DFT results

r²SCAN+U shifted to the HSE06 gap run on NaCuCoF5 (P-1) finished: refractive index n at 43° from [010] (λ = 589 nm) = 1.47, 589 nm refractive index for polarization 42° off the c-axis = 1.50, refractive index for 589 nm light polarised at an angle of 33° to the a-axis = 1.53
r²SCAN+U shifted to the HSE06 gap run on NiGeF6 (P-31c, #163) finished: ordinary refractive index at 589 nm = 1.51, refractive index n in the crystallographic c direction at λ = 589 nm = 1.52
r²SCAN shifted to the HSE06 gap with spin–orbit coupling run on ScBiSe3 (R3m, #160) finished: ordinary refractive index at 589 nm = 4.07, refractive index n in the crystallographic c direction at λ = 589 nm = 4.11
r²SCAN+rVV10 shifted to the HSE06 gap run on GaPSe4 (C2221) finished: refractive index along the a axis at 589 nm = 3.08, b-axis refractive index at 589 nm = 2.98, refractive index n in the crystallographic c direction at λ = 589 nm = 2.96
r²SCAN shifted to the HSE06 gap run on Al4SrSb2O12 (I4/m, #87) finished: ordinary refractive index at 589 nm = 1.78, refractive index n in the crystallographic c direction at λ = 589 nm = 1.81
r²SCAN shifted to the HSE06 gap with spin–orbit coupling run on Ca3Bi2 (calcium bismuthide) (R-3c, #167) finished: ordinary refractive index at 589 nm = 3.70, refractive index n in the crystallographic c direction at λ = 589 nm = 3.59
r²SCAN shifted to the HSE06 gap run on Cu2Mn2Sr3As4 (P-3m1, #164) finished: ordinary refractive index at 589 nm = 4.02, refractive index n in the crystallographic c direction at λ = 589 nm = 3.87
r²SCAN shifted to the HSE06 gap run on TiSnB2O6 (R-3, #148) finished: ordinary refractive index at 589 nm = 2.34, refractive index n in the crystallographic c direction at λ = 589 nm = 2.31
r²SCAN+U shifted to the HSE06 gap run on LiWMoO11P2 (Cm, #8) finished: b-axis refractive index at 589 nm = 1.96, refractive index for 589 nm light polarised at an angle of 24° to the a-axis = 2.15, 589 nm refractive index for polarization 36° off the c-axis = 2.25
r²SCAN+U shifted to the HSE06 gap run on FeCoSr4O8 (Cmmm, #65) finished: refractive index along the a axis at 589 nm = 1.68, b-axis refractive index at 589 nm = 2.79, refractive index n in the crystallographic c direction at λ = 589 nm = 1.67
r²SCAN+rVV10 shifted to the HSE06 gap run on C16H13NO3S2 (P2_1, #4) finished: 589 nm refractive index for polarization 20° off the c-axis = 1.88, b-axis refractive index at 589 nm = 1.93, refractive index for 589 nm light polarised at an angle of 35° to the a-axis = 2.07
r²SCAN shifted to the HSE06 gap run on Pb2CN2Cl2 (C2/m, #12) finished: 589 nm refractive index for polarization 19° off the c-axis = 2.12, b-axis refractive index at 589 nm = 2.17, refractive index for 589 nm light polarised at an angle of 11° to the a-axis = 2.59
r²SCAN+rVV10 shifted to the HSE06 gap run on SrTlSBr (R3m, #160) finished: ordinary refractive index at 589 nm = 2.26, refractive index n in the crystallographic c direction at λ = 589 nm = 2.27
r²SCAN+rVV10 shifted to the HSE06 gap run on Sr(OH)Cl·2H2O (P4/nmm, #129) finished: ordinary refractive index at 589 nm = 1.64, refractive index n in the crystallographic c direction at λ = 589 nm = 1.63
r²SCAN shifted to the HSE06 gap run on Np2PON (P3m1, #156) finished: ordinary refractive index at 589 nm = 4.14, refractive index n in the crystallographic c direction at λ = 589 nm = 4.12
r²SCAN shifted to the HSE06 gap run on AuCs3F6 (P4/mnc, #128) finished: ordinary refractive index at 589 nm = 1.61, refractive index n in the crystallographic c direction at λ = 589 nm = 1.52
r²SCAN shifted to the HSE06 gap run on SrRuVO6 (P3) finished: ordinary refractive index at 589 nm = 2.67, refractive index n in the crystallographic c direction at λ = 589 nm = 2.16
r²SCAN+rVV10 shifted to the HSE06 gap run on Ba3LaInS6 (R-3c) finished: ordinary refractive index at 589 nm = 2.43, refractive index n in the crystallographic c direction at λ = 589 nm = 2.51
r²SCAN+rVV10 shifted to the HSE06 gap run on NbCs5S4F2 (Amm2, #38) finished: refractive index along the a axis at 589 nm = 1.93, b-axis refractive index at 589 nm = 1.92, refractive index n in the crystallographic c direction at λ = 589 nm = 1.93
r²SCAN+rVV10 shifted to the HSE06 gap run on PtCs2I2Cl4 (I4/mmm, #139) finished: ordinary refractive index at 589 nm = 2.10, refractive index n in the crystallographic c direction at λ = 589 nm = 0.36
r²SCAN+rVV10 shifted to the HSE06 gap run on Al(OH)2At·2H2O (C2/c, #15) finished: b-axis refractive index at 589 nm = 1.74, 589 nm refractive index for polarization 5° off the c-axis = 1.74, refractive index (589 nm, nearly ⊥ bc plane) = 1.80
r²SCAN+rVV10 shifted to the HSE06 gap run on IrTeI (P21/m) finished: RI (589 nm, ⊥ bc plane) = 3.58, refractive index n in the crystallographic c direction at λ = 589 nm = 4.37, b-axis refractive index at 589 nm = 4.46
r²SCAN+U shifted to the HSE06 gap run on CoSrNa2O4 (I-4, #82) finished: ordinary refractive index at 589 nm = 2.33, refractive index n in the crystallographic c direction at λ = 589 nm = 1.75
r²SCAN shifted to the HSE06 gap run on CsNbP2O8 (C2/m, #12) finished: 589 nm refractive index for polarization 25° off the c-axis = 1.75, b-axis refractive index at 589 nm = 1.76, refractive index for 589 nm light polarised at an angle of 28° to the a-axis = 1.79
r²SCAN+U shifted to the HSE06 gap run on CoPO4 (cobalt(III) phosphate) (P2_1/c, #14) finished: 589 nm refractive index for polarization 8° off the c-axis = 1.84, b-axis refractive index at 589 nm = 1.88, refractive index (589 nm, nearly ⊥ bc plane) = 1.98
r²SCAN shifted to the HSE06 gap with spin–orbit coupling run on Pb2HF5 (Cmcm, #63) finished: refractive index along the a axis at 589 nm = 1.61, b-axis refractive index at 589 nm = 1.58, refractive index n in the crystallographic c direction at λ = 589 nm = 1.61
r²SCAN shifted to the HSE06 gap run on CdGeO3 (C2/c) finished: refractive index for 589 nm light polarised at an angle of 29° to the a-axis = 1.89, b-axis refractive index at 589 nm = 1.90, 589 nm refractive index for polarization 41° off the c-axis = 1.92
r²SCAN+rVV10 shifted to the HSE06 gap run on VCuK2Se4 (Fddd, #70) finished: refractive index along the a axis at 589 nm = 3.36, b-axis refractive index at 589 nm = 3.12, refractive index n in the crystallographic c direction at λ = 589 nm = 2.77
r²SCAN shifted to the HSE06 gap run on La2Te4O11 (C2/c, #15) finished: 589 nm refractive index for polarization 47° off the c-axis = 1.97, b-axis refractive index at 589 nm = 2.11, refractive index for 589 nm light polarised at an angle of 31° to the a-axis = 2.21
r²SCAN shifted to the HSE06 gap run on TmGdLi2F8 (I-4, #82) finished: ordinary refractive index at 589 nm = 1.46, refractive index n in the crystallographic c direction at λ = 589 nm = 1.47
r²SCAN shifted to the HSE06 gap run on Ba2Ce3O8 (C2/m) finished: RI (589 nm, ⊥ bc plane) = 1.89, refractive index n in the crystallographic c direction at λ = 589 nm = 2.03, b-axis refractive index at 589 nm = 2.06
r²SCAN shifted to the HSE06 gap run on Gd2BO3F3 (P2_1/c, #14) finished: refractive index (589 nm, nearly ⊥ bc plane) = 1.68, b-axis refractive index at 589 nm = 1.70, 589 nm refractive index for polarization 5° off the c-axis = 1.71